Q: What does DFT-r2SCAN give for an Y2LaO4(023) slab (Cmcm)?
A: The work function is 3.2 eV.

Q: What does DFT-r2SCAN give for a Ni5Pa(21-31) slab (P6/mmm)?
A: The work function is 4.3 eV.

Q: What does DFT-r2SCAN give for an AlMnTi(103) slab (Imma)?
A: The work function is 4.2 eV.

Q: What does r2SCAN+rVV10 give for a V7Te10(401) slab (C2/m)?
A: The work function is 4.9 eV.